DFT results

Crystal; Space group; Theory; Unscreened Drude plasma frequency ħω_p [eV]; Smallest eigenvalue of the unscreened plasma frequency tensor [eV]; First (lowest) plasmon energy [eV]; −ε_1/ε_2 at 633 nm; Solar absorptance α_s (opaque) [%]; T_vis of a 10 nm film [%]
La3PdZn2; P4/mmm; r²SCAN; 3.84; 2.79; 11.38; 0.24; 39; 25